Q: What does HSE06 give for the (101) facet of Ta₃B₂ (P4/mbm) (film 8.7 angstroms in thickness)?
A: The density of states within about 0.2 eV of the Fermi level is 0.337 states/eV per atom.

Q: What does r2SCAN give for In₂Mg (P6̄2m) (remark: doubtful)?
A: The density of states within about 0.2 eV of the Fermi level is 0.454 states/eV per atom.

Task: estimate the r2SCAN result for the (100) facet of Ni₄Pt₄Co (I4/mmm) (film 11.9 angstroms in thickness).
Answer: density of states within about 0.2 eV of the Fermi level 0.898 states/eV per atom, spin polarisation near the Fermi level -58.62 % and largest spin moment on one atom 2.225 μB

Q: What does HSE06 give for the (010) facet of NiMoB₂ (P2₁/m) (film 6.0 angstroms in thickness)?
A: The density of states within about 0.2 eV of the Fermi level is 0.310 states/eV per atom.

Q: What does BLYP give for the (11-20) surface of Ti4SbN2S (P-6m2) (6.4 Å film)?
A: The density of states within about 0.2 eV of the Fermi level is 0.645 states/eV per atom.

Q: What does PBEsol give for a (010) film of ScZrZn2 (about 14 Å thick ({110} on the underlying cubic axes), with Li for the outermost Sc)?
A: The density of states within about 0.2 eV of the Fermi level is 0.818 states/eV per atom.

Task: estimate the HSE06 result for the (110) surface of TiRuRhIn (F-43m) (8.8 Å film).
Answer: density of states within about 0.2 eV of the Fermi level 0.375 states/eV per atom

Q: What does r2SCAN give for Ru₂Y₃Ge₄ (C2/m)?
A: The density of states within about 0.2 eV of the Fermi level is 0.449 states/eV per atom.

Q: What does r2SCAN give for AgHf (P4/nmm)?
A: The density of states within about 0.2 eV of the Fermi level is 0.517 states/eV per atom and the mean Fermi velocity is 4.831 10⁵ m/s.

Task: estimate the PBEsol result for the (100) surface of In5PAs4 (I4/mmm) (7.9 Å film) (remark: doubtful).
Answer: density of states within about 0.2 eV of the Fermi level 0.517 states/eV per atom

Task: estimate the HISS result for the (10-10) surface of Hf6ZnSn2 (P-62m) (6.6 Å film).
Answer: density of states within about 0.2 eV of the Fermi level 0.943 states/eV per atom

Task: estimate the MGGAC result for the (100) facet of ZrCaP (P4/nmm) (film 14.4 angstroms in thickness).
Answer: density of states within about 0.2 eV of the Fermi level 0.522 states/eV per atom

Task: estimate the HSE06 result for the (001) surface of HfTiSi (P4/nmm) (14.5 Å film).
Answer: density of states within about 0.2 eV of the Fermi level 0.510 states/eV per atom

Task: estimate the HSE06 result for the (010) facet of WYO₄ (C2/c) (film 5.5 angstroms in thickness) (remark: doubtful: the cell's symmetry or starting geometry may have kept it from a lower structure).
Answer: density of states within about 0.2 eV of the Fermi level 0.286 states/eV per atom

Task: estimate the HSE06 result for a (100) thin film of VGeSb (thickness ≈ 7 Å, indices referred to the ordered cell, Nb substituted for the outermost V).
Answer: density of states within about 0.2 eV of the Fermi level 0.312 states/eV per atom, spin polarisation near the Fermi level -62.75 % and largest spin moment on one atom 1.367 μB

Q: What does r2SCAN-L give for WB₄ (P6₃/mmc)?
A: The density of states within about 0.2 eV of the Fermi level is 0.097 states/eV per atom.